TiN(100) (clean surface), reaction [C5H7O2]* + Mo(cht)(CO)3 → [C5H7O2]Mo(cht)(CO)2* + CO (Mo(cht)(CO)3 = tricarbonyl(cycloheptatriene)molybdenum) at a full inhibitor layer of acetylacetone (enol) (bound by Hacac → C5H7O2* + ½ H2; 3.4 per nm²), less one molecule per cell,, A = 1.78 nm² per cell; rev-vdW-DF2//r2SCAN+rVV10 (remark: not checked against measurements; a spectator ligand has slipped on or left its metal); transition-state level, with the zero of energy at the separated reactants 1.43 eV; transition-state energy relative to the adsorbed state 1.68 eV; reaction energy from the separated reactants to the adsorbed products 0.84 eV; reaction energy from the separated reactants to the separated products 1.58 eV
amorphous MoO₃, OH coverage 4.1 nm⁻² (native MoOx model), tricarbonyl(trimethylenemethane)ruthenium adsorbed on a full inhibitor layer of butylphosphonic acid (bound by BuPO3H2 + OH* → PC4H10O3* + H2O; 3.4 per nm²), less one molecule per cell,, A = 1.46 nm² per cell; r2SCAN+rVV10 (remark: a structure isn't fully relaxed; one patch of a glass that a learned potential made; the reference layer relaxed to a lower form); minimum interatomic distance between C of the adsorbed molecule and H of the inhibitor layer 2.63 Å; vertical distance of the precursor's Ru above the undisturbed layer's highest heavy atom -0.2 Å; net molecular charge in the adsorbed state (Bader partitioning) 0.01 e
a-HfO₂ slab with 6.7 surface OH per nm², reaction HfCl4 → HfCl3* + Cl* at a full inhibitor layer of 1,2,4-triazole (bound by triazole + OH* → C2H2N3* + H2O; 4.2 per nm²), less one molecule per cell,, A = 1.19 nm² per cell; r2SCAN+rVV10 (remark: not checked against measurements; an unconfirmed saddle; one patch of a glass that a learned potential made); transition-state level, with the zero of energy at the separated reactants -0.36 eV; transition-state energy relative to the adsorbed state 1.04 eV; shift of the transition-state energy by the inhibitor, inhibited less uninhibited surface, each at its best site 1.91 eV
w-CoO(0001) with a bridging OH density of 5.7 × 10¹⁴ cm⁻² (Co native oxide model), tricarbonyl(trimethylenemethane)ruthenium adsorbed on a full inhibitor layer of 3-hexyne (bound by hexyne + H* → C6H11*; 2.8 per nm²), less one molecule per cell,, 10 Pa gas pressure, 1.40 nm² cell; transition-state theory on optB88-vdW//r2SCAN+rVV10 (remark: not checked against measurements; this method nearly closes the oxide's gap; with estimated vibrations); common logarithm of the fraction of sites occupied by the intact molecule at equilibrium at 250 °C, disregarding reactions -6.7
pristine Ru(0001), reaction Rh(acac)3 → C15H20O6Rh* + H* (by C-H scission; Rh(acac)3 = tris(acetylacetonato)rhodium), A = 1.57 nm² per cell; rev-vdW-DF2//r2SCAN+rVV10 (remark: not checked against measurements); reaction energy before product desorption, relative to the separated reactants, with the surface annealed -3.40 eV
bare W(110), reaction Hf(NMe2)4 → Hf(NMe2)3* + NMe2* (Hf(NMe2)4 = tetrakis(dimethylamido)hafnium) at a full inhibitor layer of octylphosphonic acid (bound by OctPO3H2 → PC8H18O3* + ½ H2; 5.4 per nm²), 1.48 nm² cell, gas at 10 Pa; transition-state theory on rev-vdW-DF2//r2SCAN+rVV10 (remark: not checked against measurements; a surface atom is drawn up, over an unknown barrier; from a constrained structure, not a true saddle; its electronic state is in doubt; the final products' energy is unknown; the inhibitors move aside, over an unknown barrier; with estimated vibrations); log10(net TOF / s⁻¹) at 150 °C, without competing reactions -188.2; log10(net TOF / s⁻¹) at 250 °C, without competing reactions -153.6; log10(net TOF / s⁻¹) at 350 °C, without competing reactions -130.1
(101)-oriented α-cristobalite SiO₂ with surface Si–H species at an areal density of 4.9 nm⁻², reaction Si-H* + Mo(PhEt)2 → Si-Mo(PhEt)(PhEt·H)* (Mo(PhEt)2 = bis(ethylbenzene)molybdenum), A = 1.63 nm² per cell; HSE06-D3(BJ)//r2SCAN+rVV10 (remark: not checked against measurements; the path runs on past a lower product); reaction energy from the separated reactants to the adsorbed products 0.64 eV
a-Al₂O₃ slab with 7.2 surface OH per nm², reaction [C6H6N]* + GaCl3 → Cl* + [C6H6N]GaCl2 at a full inhibitor layer of aniline (bound by aniline + OH* → C6H6N* + H2O; 4.5 per nm²), 10 Pa gas pressure, 1.11 nm² cell; transition-state theory on rev-vdW-DF2//r2SCAN+rVV10 (remark: not checked against measurements; an unconfirmed saddle; one patch of a glass that a learned potential made; the slab has a lower form; with estimated vibrations); log10 of the forward rate constant from the adsorbed state (s⁻¹) at 250 °C -4.0
β-Si3N4(0001) with 6.0 OH and 6.0 NH per nm², carrying the product of O-H* + Mo(C6H6)2 → O-Mo(C6H6)(C6H6·H)*, reaction Mo(C6H6)(C6H6·H)* + H2 → MoH(C6H6)* + C6H6·H2, A = 1.50 nm² per cell; optB88-vdW//r2SCAN+rVV10 (remark: not checked against measurements; the slab has a lower form); reaction energy from the separated reactants to the adsorbed products 0.35 eV; reaction energy from the separated reactants to the separated products 0.80 eV; energy of desorption of the volatile product 0.45 eV
a-InGaZnO₄ slab with 6.9 surface OH per nm², reaction Ru(dmbd)(CO)3 → RuC9H10O3* (in which its C bonds to the surface's O; Ru(dmbd)(CO)3 = tricarbonyl(2,3-dimethylbutadiene)ruthenium), 10 Pa gas pressure, 1.16 nm² cell; transition-state theory on optB88-vdW//r2SCAN+rVV10 (remark: r2SCAN+rVV10 missed its lab check on sticking probabilities; one patch of a glass that a learned potential made; the slab has a lower form; with estimated vibrations); Arrhenius activation energy of the reaction from the adsorbed state at 250 °C 0.93 eV; log10 of the forward rate constant from the adsorbed state (s⁻¹) at 250 °C 2.7; log10(k_−1/s⁻¹) for the reverse step at 250 °C 7.0; log10 of the forward rate per site in s⁻¹ at 250 °C, ignoring the reverse reaction -2.5
pristine Cu(111), reaction Ru(EtCp)2 → Ru(EtCp)* + EtCp* (Ru(EtCp)2 = bis(ethylcyclopentadienyl)ruthenium) at a full inhibitor layer of butylsilane (bound by SiH3(nBu) → SiC4H11* + ½ H2; 6.1 per nm²), less one molecule per cell,, A = 1.48 nm² per cell; optB88-vdW//r2SCAN+rVV10 (remark: not checked against measurements; a surface atom is drawn up, over an unknown barrier; from a constrained structure, not a true saddle; its electronic state is in doubt); transition-state level, with the zero of energy at the separated reactants 4.00 eV; transition-state energy relative to the adsorbed state 5.13 eV
Si(100)-(2×1):H with one H per dimer atom, bis(tert-butylimido)bis(dimethylamido)molybdenum adsorbed, A = 2.36 nm² per cell; transition-state theory on ωB97M-V//r2SCAN+rVV10 (remark: not checked against measurements); 150 °C rate constant for desorption as the intact molecule, as log10(k/s⁻¹) 10.8; 250 °C rate constant for desorption as the intact molecule, as log10(k/s⁻¹) 12.5
bare NiSi(010), in the setting Pnma, whose b is the shortest axis, reaction Hf(NMe2)4 → Hf(NMe2)3* + NMe2* (with further changes of bonds; Hf(NMe2)4 = tetrakis(dimethylamido)hafnium), 1.13 nm² cell; r2SCAN+rVV10 (remark: crowded by its periodic images; other bonds change too; the slab has a lower form); dTS(Hf–N) of the bond cleaved in the reaction 3.55 Å; lower bound on the saddle-point imaginary frequency 109 1/cm; ZPE(TS) − ZPE(separated reactants) 0.15 eV
disordered RuO2 layer on Ru(0001), with 3.8 OH per nm² (a model of ruthenium's native oxide), reaction Ru(EtCp)2 → C14H17Ru* + H* (by C-H scission; Ru(EtCp)2 = bis(ethylcyclopentadienyl)ruthenium) at a full inhibitor layer of bis(dimethylamino)dimethylsilane (bound by SiMe2(NMe2)2 + H* → SiC4H12N* + C2H7N; 1.9 per nm²), less one molecule per cell,, 1.57 nm² cell; r2SCAN+rVV10 (remark: not checked against measurements; one patch of a glass that a learned potential made); reaction energy from the separated reactants to the adsorbed products -0.03 eV
bare Pt(111), reaction HfCl4 → HfCl3* + Cl* at a full inhibitor layer of butylphosphonic acid (bound by BuPO3H2 → PC4H10O3* + ½ H2; 4.8 per nm²), less one molecule per cell,, 1.67 nm² cell, gas at 10 Pa; transition-state theory on r2SCAN+rVV10 (remark: not checked against measurements; an unconfirmed saddle; the product can fall back, so it assumes a further step that takes 1 s; the reference layer relaxed to a lower form; with estimated vibrations); log10(net TOF / s⁻¹) at 150 °C, without competing reactions -2.1; log10(net TOF / s⁻¹) at 250 °C, without competing reactions -1.5; log10(net TOF / s⁻¹) at 350 °C, without competing reactions -1.1
hydroxylated wurtzite ZnO(0001), with 5.6 bridging OH per nm², reaction HfCp(NMe2)3 → Hf(C5H5)(NMe2)2* + NMe2* (HfCp(NMe2)3 = (cyclopentadienyl)tris(dimethylamido)hafnium), 1.08 nm² cell; optB88-vdW//r2SCAN+rVV10 (remark: not checked against measurements; the polar slab has an unscreened field); reaction energy before product desorption, relative to the separated reactants, with the surface annealed -2.34 eV